Simulation summary

r2SCAN+rVV10 predicts that a substrate-free HfO₂ film 2 cation layers thick, cut parallel to the (001) plane of the antipolar Pbca crystal (Miller indices referred to a 10.0 × 5.2 × 5.0 Å cell, clean surface) (remark: this method missed its lab check; the film left that phase as it relaxed, and what it became depends on the search) has a cation layer 1–2 spacing change vs. bulk (layer 1 at surface, avg. of both sides) of 9.2 %. r2SCAN+rVV10 gives an M-phase (P21/c) ZrO₂ (1̄11) film with 5 layers of metal ions and vacuum on both sides (added O coverage of 4 per 44 Å² on each face, bound as peroxide) (remark: not checked against measurements) a cation layer 1–2 spacing change vs. bulk (layer 1 at surface, avg. of both sides) of 0.6 % and a cation layer 2–3 spacing change vs. bulk (layer 1 at surface, avg. of both sides) of -0.2 %. r2SCAN+rVV10 gives a freestanding (001)-oriented tetragonal Hf₀.₅Zr₀.₅O₂ (P42/nmc) thin film with a thickness of 6 cation layers (cations ordered in alternating Hf and Zr planes, 4 H₂O added to each face of the 26 Å² surface cell, Miller indices for a 3.6 × 3.6 × 5.2 Å cell) (remark: not checked against measurements; the film left that phase as it relaxed, and what it became depends on the search) a cation layer 1–2 spacing change vs. bulk (layer 1 at surface, avg. of both sides) of 2.0 %, a cation layer 2–3 spacing change vs. bulk (layer 1 at surface, avg. of both sides) of 1.0 % and a cation layer 3–4 spacing change vs. bulk (layer 1 at surface, avg. of both sides) of 1.4 %.